gas-phase reaction NbF3 → NbF2 + F by optB88-vdW//PBE0-D3(BJ) (remark: not checked against measurements; a ground state's spin is unsure) → ΔH_298K of reaction 580.4 kJ mol⁻¹
gas-phase reaction AlH2(hfac) → AlH2 + hfac, hfac: hexafluoroacetylacetonate by r²SCAN-D4//PBE0-D3(BJ) (remark: not checked against measurements) → ΔH_298K of reaction 563.8 kJ mol⁻¹
gas-phase reaction CH2CHCHCCCH2 → CH2CCCHCCH + H2 by ωB97M-V//PBE0-D3(BJ) (remark: not checked against measurements) → ΔH_298K of reaction 191.2 kJ mol⁻¹
the gas-phase reaction TaO(OiPr)3 → Ta(O)H(OiPr)2 + Me2CO by ωB97M-V//PBE0-D3(BJ) (remark: not checked against measurements) → ΔH_298K for the reaction 198.5 kJ mol⁻¹, free energy change ΔG for the reaction at 298 K, 1 bar 139 kJ mol⁻¹, free energy change ΔG for the reaction at 500 K, 1 bar 97 kJ mol⁻¹, free energy change ΔG for the reaction at 700 K, 1 bar 55 kJ mol⁻¹
gas-phase reaction Mg(OEt)2 → Mg(OH)(OEt) + C2H4 by ωB97M-V//PBE0-D3(BJ) (remark: not checked against measurements) → ΔH_298K for the reaction 51.6 kJ mol⁻¹, free energy change ΔG for the reaction at 298 K, 1 bar 3 kJ mol⁻¹, free energy change ΔG for the reaction at 500 K, 1 bar -33 kJ mol⁻¹, free energy change ΔG for the reaction at 700 K, 1 bar -69 kJ mol⁻¹
gas-phase reaction Al(N(CH3)2)3 → Al(CH3NCH2)(N(CH3)2)2 + H by ωB97M(2)//PBE0-D3(BJ) (remark: not checked against measurements) → ΔH_298K of reaction 378.9 kJ mol⁻¹
gas-phase reaction Zr(CH3O)(MeCp)2(CH3) → Zr(cyclo[C(CH2)CHCHCHCH])(MeCp)(CH3) + CH3OH by ωB97M(2)//PBE0-D3(BJ) (remark: not checked against measurements) → ΔH_298K of reaction 224.7 kJ mol⁻¹
exchange reaction NbF$_{5}$(g) + BH$_{3}$(g) → NbHF$_{4}$(g) + BH$_{2}$F(g) by CCSD(T)//ωB97X-D3(BJ) (remark: not checked against measurements) → 298 K reaction enthalpy 12.1 kJ mol⁻¹
gas-phase reaction CH3CH2C(O)CHCHCCH → CHCCHCHCO + C2H5 by CCSD(T)//PBE0-D3(BJ) → ΔH_298K of reaction 326.5 kJ mol⁻¹
gas-phase reaction SeH(OiPr) → SeH(OH) + propene by ωB97M(2)//PBE0-D3(BJ) (remark: not checked against measurements) → ΔH_298K for the reaction 75.8 kJ mol⁻¹
gas-phase reaction Hacac → CH3C(OH)CHCO + CH3, Hacac: acetylacetone (enol) by r²SCAN+rVV10//PBE0-D3(BJ) → ΔH_298K of reaction 350.2 kJ mol⁻¹
the gas-phase ligand exchange Si(OCH3)4 + Si2H6 → SiH(OCH3)3 + CH3OSiH2SiH3 by PW6B95-D3(BJ)//ωB97X-D3(BJ) (remark: not checked against measurements) → 298 K reaction enthalpy 41.4 kJ mol⁻¹
gas-phase reaction Si2H6 → SiH3SiH2 + H by r²SCAN+rVV10//PBE0-D3(BJ) (remark: not checked against measurements) → ΔH_298K of reaction 353.7 kJ mol⁻¹
gas-phase reaction TaHCl4 → TaCl3 + HCl by PBE0-D3(BJ) (remark: not checked against measurements; a ground state's spin is unsure) → ΔH_298K for the reaction 244.9 kJ mol⁻¹, ΔS$_{rxn}$ at 298 K and 1 bar 148 J/(mol K)
gas-phase reaction Hf(nPr)4 → HfH(nPr)3 + propene by CCSD(T)//PBE0-D3(BJ) (remark: not checked against measurements) → ΔH_298K for the reaction 117.9 kJ mol⁻¹
gas-phase reaction RuOF4 → RuF4 + O by CCSD(T)//PBE0-D3(BJ) (remark: not checked against measurements) → ΔH_298K of reaction 333.7 kJ mol⁻¹
gas-phase reaction C2H4 → C2H2 + H2 by ωB97M-V//PBE0-D3(BJ) (remark: not checked against measurements) → ΔH_298K of reaction 185.1 kJ mol⁻¹
abstraction SiH$_{2}$Cl$_{2}$(g) + CF$_{3}$(g) → SiHCl$_{2}$(g) + CHF$_{3}$(g) by PW6B95-D3(BJ)//ωB97X-D3(BJ) → 298 K reaction enthalpy -60.3 kJ mol⁻¹
the gas-phase insertion MoF6 + SiCl2 → Mo(SiCl2F)F5 by CCSD(T)//ωB97X-D3(BJ) (remark: the same calculation in ωB97M-V missed its lab check on transition metals' reaction enthalpies; a species has a lower, rearranged form) → 298 K reaction enthalpy -197.1 kJ mol⁻¹
gas-phase reaction NiCp2 + H2 → NiCpH + CpH by ωB97M-V//PBE0-D3(BJ) (remark: not checked against measurements; unsure, as CCSD(T) disagrees) → ΔH_298K for the reaction 152.8 kJ mol⁻¹, free energy change ΔG for the reaction at 298 K, 1 bar 128 kJ mol⁻¹, free energy change ΔG for the reaction at 500 K, 1 bar 111 kJ mol⁻¹, free energy change ΔG for the reaction at 700 K, 1 bar 96 kJ mol⁻¹
gas-phase reaction CH3NHCHCH2 → CH3NCHCH2 + H by ωB97M(2)//PBE0-D3(BJ) (remark: not checked against measurements) → ΔH_298K of reaction 361.5 kJ mol⁻¹
gas-phase reaction MoO2Br2 + Si(OCH3)(OSiH3)3 → MoO2(CH3O)Br + SiBr(OSiH3)3, second reactant: a molecular model of a methoxy group; surface modeled: silica by CCSD(T)//ωB97X-D3(BJ) (remark: not checked against measurements) → 298 K reaction enthalpy 40.4 kJ mol⁻¹
gas-phase silylation Pt(acac)2 + Si2H6 → Pt(SiH3)(acac) + SiH3OC(CH3)(CHC(CH3)(O)), acac: acetylacetonate by ωB97M-V//ωB97X-D3(BJ) (remark: not checked against measurements; a species has a lower, rearranged form) → 298 K reaction enthalpy 49.1 kJ mol⁻¹, molar Gibbs energy change on reaction at 100 °C and a pressure of 1 bar 26.2 kJ mol⁻¹, molar Gibbs energy change on reaction at 200 °C and a pressure of 1 bar 20.2 kJ mol⁻¹, molar Gibbs energy change on reaction at 300 °C and a pressure of 1 bar 14.1 kJ mol⁻¹, molar Gibbs energy change on reaction at 400 °C and a pressure of 1 bar 8.0 kJ mol⁻¹
Ga(CH$_{3}$)$_{3}$ + HCOOH → Ga(HCOO)(CH$_{3}$)$_{2}$ + CH$_{4}$ (gas-phase protonolysis) by ωB97M-V//ωB97X-D3(BJ) → 298 K reaction enthalpy -156.3 kJ mol⁻¹, molar Gibbs energy change on reaction at 100 °C and a pressure of 1 bar -141.2 kJ mol⁻¹, molar Gibbs energy change on reaction at 200 °C and a pressure of 1 bar -137.5 kJ mol⁻¹, molar Gibbs energy change on reaction at 300 °C and a pressure of 1 bar -133.8 kJ mol⁻¹, molar Gibbs energy change on reaction at 400 °C and a pressure of 1 bar -130.0 kJ mol⁻¹